- Rb₂Te (111)/CaF₂ (111) junction: r²SCAN+rVV10 work of separation 0.171 J/m², shortest distance across 2.89 Å, interface dipole -0.361 eV